Simulation summary

CdSiN2 (P3m1), at 3 GPa by r²SCAN → volume 11.9 Å³/atom
GeSc2Te4 (R3m) by rev-vdW-DF2 → volume 28.9 Å³/atom